DFT results

1. π-Al9FeMg3Si5: AM05 density of states N(E) averaged over approximately E_F ± 0.4 eV 0.253 states/eV per atom
2. L10 RhTi: SG4 density of states N(E) averaged over approximately E_F ± 0.4 eV 1.126 states/eV per atom